Simulation summary

formula & space group & functional & result \\
\hline
calcite lutetium orthoborate & R$\bar{3}$c, no. 167 & r²SCAN, of the electrons alone, at long wavelengths & refraction index 1.809; birefringence 0.082 \\
Ba$_3$Au$_2$O$_4$Br$_2$ & I4/mmm, no. 139 & rev-vdW-DF2 & calculated bandgap energy 0.00 eV \\
K$_2$AuCrF$_6$ & I4/mmm, no. 139 & r²SCAN+U & maximum local magnetic moment 2.40 μB; magnetization 0.00 T; magnetic energy difference ΔE = E$_{other}$ − E$_{FM}$ (lowest-energy other order) -2 meV per magnetic atom \\
Li2FeCrO4 & P2/m & r²SCAN+U & net magnetization 0.00 μB per atom \\